orthorhombic In2BaSb4 (Pnma, #62), temperature: 900, bands: hse06, carriers: holes, doping: 19 by strained cells' stresses (r2SCAN) => AMSET input longitudinal modulus 61 GPa
monoclinic indium(III) selenide (In2Se3) (Cc, #9), temperature: 600, bands: hse06, carriers: holes, doping: 19 by strained cells' stresses (r2SCAN+rVV10) => AMSET input longitudinal modulus 48 GPa
SiTeS (P-1), temperature: 600, bands: hse06, carriers: holes, doping: 19 by strained cells' stresses (r2SCAN) => AMSET input longitudinal modulus 17 GPa
orthorhombic AgNa2P (Cmcm, #63) by strained cells' stresses (r2SCAN) => AMSET input longitudinal modulus 60 GPa
TlIn5S7 (P21/m) by strained cells' stresses (r2SCAN+rVV10) => AMSET input longitudinal modulus 82 GPa
orthorhombic InBiS3 (Pnma, #62), temperature: 600, bands: hse06, carriers: electrons, doping: 19 by strained cells' stresses (r2SCAN+rVV10) => AMSET input longitudinal modulus 71 GPa
orthorhombic LaSrO2Br (Cmcm, #63) by strained cells' stresses (r2SCAN) => AMSET input longitudinal modulus 53 GPa
skutterudite Rh2Ge3Se3 by strained cells' stresses (r2SCAN) => AMSET input longitudinal modulus 201 GPa
orthorhombic InCdSbTe (Pmn21, #31), temperature: 600, bands: hse06, carriers: electrons, doping: 19 by strained cells' stresses (r2SCAN+rVV10) => AMSET input longitudinal modulus 66 GPa
CdZn2Se3 (Cc) by strained cells' stresses (r2SCAN+rVV10) => AMSET input longitudinal modulus 94 GPa
tetragonal HgMgSi2P4 (I-4, #82) by strained cells' stresses (r2SCAN) => AMSET input longitudinal modulus 139 GPa
brownmillerite barium indate by strained cells' stresses (r2SCAN) => AMSET input longitudinal modulus 159 GPa
rhombohedral Bi3SbTe6 (R-3m, #166) by strained cells' stresses (r2SCAN+rVV10) => AMSET input longitudinal modulus 55 GPa
Sc2UO6 (P42/mnm) by strained cells' stresses (r2SCAN) => AMSET input longitudinal modulus 266 GPa
cubic SnPtTe (P213, #198) by strained cells' stresses (r2SCAN) => AMSET input longitudinal modulus 188 GPa
monoclinic ordered SnSe0.5S0.5 (P21/c, #14), temperature: 600, bands: hse06, carriers: holes, doping: 19 by strained cells' stresses (r2SCAN+rVV10) => AMSET input longitudinal modulus 58 GPa